HSE06 on r²SCAN geometries predicts that an In atom (bonded to 6 O; 3.86 Å from the defect) at interstitial H (charge -1; as H on metal; nearest metals Zn at 1.6 Å, In at 2.1 Å, Ga at 2.3 Å, Ga at 2.9 Å and Ga at 3.0 Å) in a-InGaZnO4 model prepared by cooling at 270 K/ps (remark: such values missed their lab check, which had only other elements; a learned potential made the glass; usually not the lowest form at this charge) has a ¹¹⁵In nuclear quadrupole coupling constant (C_Q) of -309 MHz.